Q: What does r²SCAN give for Gd(SO4)Cl [#14]?
A: The bulk over shear modulus is 2.13, the longitudinal sound speed is 4.83 km/s, the transverse sound speed is 2.60 km/s, the mean sound speed is 2.90 km/s, the Debye temperature is 353 K and the minimum lattice thermal conductivity is 0.93 W/(m K).

Q: What does r²SCAN give for HfRuRhGa [F-43m] (remark: metallic, and in good metals electrons carry most of the heat)?
A: The bulk over shear modulus is 2.01, the longitudinal sound speed is 5.38 km/s, the transverse sound speed is 2.94 km/s, the mean sound speed is 3.28 km/s, the Debye temperature is 395 K and the minimum lattice thermal conductivity is 1.0 W/(m K).

Q: What does r²SCAN give for Ti5InSb2 [#140] (remark: metallic, and in good metals electrons carry most of the heat)?
A: The bulk over shear modulus is 1.85, the longitudinal sound speed is 5.59 km/s, the transverse sound speed is 3.14 km/s, the mean sound speed is 3.49 km/s, the Debye temperature is 392 K and the minimum lattice thermal conductivity is 0.94 W/(m K).

Task: estimate the r²SCAN result for Zn2Sn [#44] (remark: metallic, and in good metals electrons carry most of the heat).
Answer: bulk over shear modulus 2.30, longitudinal sound speed 3.81 km/s, transverse sound speed 2.00 km/s, mean sound speed 2.24 km/s, Debye temperature 247 K and minimum lattice thermal conductivity 0.60 W/(m K)

Q: What does r²SCAN give for InTe2O5F [#20]?
A: The bulk over shear modulus is 1.25, the longitudinal sound speed is 3.86 km/s, the transverse sound speed is 2.40 km/s, the mean sound speed is 2.64 km/s, the Debye temperature is 321 K and the minimum lattice thermal conductivity is 0.80 W/(m K).

Q: What does r²SCAN give for SrDy2S4 [Pnma]?
A: The bulk over shear modulus is 1.85, the longitudinal sound speed is 4.59 km/s, the transverse sound speed is 2.57 km/s, the mean sound speed is 2.86 km/s, the Debye temperature is 294 K and the minimum lattice thermal conductivity is 0.64 W/(m K).

Task: estimate the r²SCAN result for InNbS2 [#194] (remark: metallic, and in good metals electrons carry most of the heat).
Answer: bulk over shear modulus 1.98, longitudinal sound speed 4.16 km/s, transverse sound speed 2.28 km/s, mean sound speed 2.55 km/s, Debye temperature 275 K and minimum lattice thermal conductivity 0.64 W/(m K)

Q: What does r²SCAN give for Cr3Pd12Cu [#123] (remark: metallic, and in good metals electrons carry most of the heat)?
A: The bulk over shear modulus is 3.10, the longitudinal sound speed is 4.78 km/s, the transverse sound speed is 2.27 km/s, the mean sound speed is 2.56 km/s, the Debye temperature is 311 K and the minimum lattice thermal conductivity is 0.87 W/(m K).

Q: What does r²SCAN give for YMgPd4Al2 [#166] (remark: metallic, and in good metals electrons carry most of the heat)?
A: The bulk over shear modulus is 2.93, the longitudinal sound speed is 4.69 km/s, the transverse sound speed is 2.27 km/s, the mean sound speed is 2.55 km/s, the Debye temperature is 297 K and the minimum lattice thermal conductivity is 0.78 W/(m K).

Task: estimate the r²SCAN result for BaSr4Pd [#15] (remark: metallic, and in good metals electrons carry most of the heat).
Answer: bulk over shear modulus 1.58, longitudinal sound speed 2.63 km/s, transverse sound speed 1.54 km/s, mean sound speed 1.71 km/s, Debye temperature 139 K and minimum lattice thermal conductivity 0.24 W/(m K)

Q: What does r²SCAN give for As2Te2O9 [Cc]?
A: The bulk over shear modulus is 1.60, the longitudinal sound speed is 4.42 km/s, the transverse sound speed is 2.58 km/s, the mean sound speed is 2.86 km/s, the Debye temperature is 350 K and the minimum lattice thermal conductivity is 0.90 W/(m K).

Q: What does r²SCAN+rVV10 give for C28H22Cd3O20P4 [P-1]?
A: The bulk over shear modulus is 2.07, the longitudinal sound speed is 4.10 km/s, the transverse sound speed is 2.22 km/s, the mean sound speed is 2.48 km/s, the Debye temperature is 339 K and the minimum lattice thermal conductivity is 1.0 W/(m K).

Task: estimate the r²SCAN result for Ti3FeRu4 [P4/mmm] (remark: metallic, and in good metals electrons carry most of the heat).
Answer: bulk over shear modulus 1.99, longitudinal sound speed 6.56 km/s, transverse sound speed 3.60 km/s, mean sound speed 4.01 km/s, Debye temperature 494 K and minimum lattice thermal conductivity 1.3 W/(m K)

Task: estimate the r²SCAN result for Zr8Mn [#139] (remark: metallic, and in good metals electrons carry most of the heat).
Answer: bulk over shear modulus 2.84, longitudinal sound speed 4.45 km/s, transverse sound speed 2.18 km/s, mean sound speed 2.45 km/s, Debye temperature 258 K and minimum lattice thermal conductivity 0.61 W/(m K)

Task: estimate the r²SCAN+rVV10 result for LiCuGa2Te4 [#82].
Answer: bulk over shear modulus 2.13, longitudinal sound speed 3.64 km/s, transverse sound speed 1.96 km/s, mean sound speed 2.19 km/s, Debye temperature 214 K and minimum lattice thermal conductivity 0.46 W/(m K)

Q: What does r²SCAN give for La2Ir3AgAs4 [#115] (remark: metallic, and in good metals electrons carry most of the heat)?
A: The bulk over shear modulus is 2.85, the longitudinal sound speed is 4.36 km/s, the transverse sound speed is 2.13 km/s, the mean sound speed is 2.39 km/s, the Debye temperature is 265 K and the minimum lattice thermal conductivity is 0.66 W/(m K).

Q: What does r²SCAN+U give for NaYNiWO6 [P21]?
A: The bulk over shear modulus is 2.08, the longitudinal sound speed is 6.11 km/s, the transverse sound speed is 3.30 km/s, the mean sound speed is 3.69 km/s, the Debye temperature is 489 K and the minimum lattice thermal conductivity is 1.4 W/(m K).

Q: What does r²SCAN+rVV10 give for CH8CuN2O5P2 [C2/c]?
A: The bulk over shear modulus is 2.25, the longitudinal sound speed is 3.93 km/s, the transverse sound speed is 2.08 km/s, the mean sound speed is 2.32 km/s, the Debye temperature is 329 K and the minimum lattice thermal conductivity is 1.0 W/(m K).

Task: estimate the r²SCAN+U result for Ca2Mn3O8 [#12].
Answer: bulk over shear modulus 2.22, longitudinal sound speed 7.47 km/s, transverse sound speed 3.96 km/s, mean sound speed 4.43 km/s, Debye temperature 584 K and minimum lattice thermal conductivity 1.7 W/(m K)

Task: estimate the r²SCAN result for InIr2O6 [P21/m].
Answer: bulk over shear modulus 2.35, longitudinal sound speed 5.67 km/s, transverse sound speed 2.95 km/s, mean sound speed 3.31 km/s, Debye temperature 436 K and minimum lattice thermal conductivity 1.3 W/(m K)

Task: estimate the r²SCAN result for Zr6MnFe5 [#71] (remark: metallic, and in good metals electrons carry most of the heat).
Answer: bulk over shear modulus 2.46, longitudinal sound speed 4.68 km/s, transverse sound speed 2.40 km/s, mean sound speed 2.69 km/s, Debye temperature 311 K and minimum lattice thermal conductivity 0.80 W/(m K)

Q: What does r²SCAN+rVV10 give for SrPd2Bi [#59] (remark: metallic, and in good metals electrons carry most of the heat)?
A: The bulk over shear modulus is 2.83, the longitudinal sound speed is 2.86 km/s, the transverse sound speed is 1.40 km/s, the mean sound speed is 1.57 km/s, the Debye temperature is 162 K and the minimum lattice thermal conductivity is 0.38 W/(m K).

Q: What does r²SCAN give for Cr3GeC2 [#194] (remark: metallic, and in good metals electrons carry most of the heat)?
A: The bulk over shear modulus is 1.67, the longitudinal sound speed is 6.51 km/s, the transverse sound speed is 3.76 km/s, the mean sound speed is 4.17 km/s, the Debye temperature is 560 K and the minimum lattice thermal conductivity is 1.6 W/(m K).

Q: What does r²SCAN give for Co2Ni6Rh [#12] (remark: metallic, and in good metals electrons carry most of the heat)?
A: The bulk over shear modulus is 2.33, the longitudinal sound speed is 6.02 km/s, the transverse sound speed is 3.15 km/s, the mean sound speed is 3.52 km/s, the Debye temperature is 471 K and the minimum lattice thermal conductivity is 1.4 W/(m K).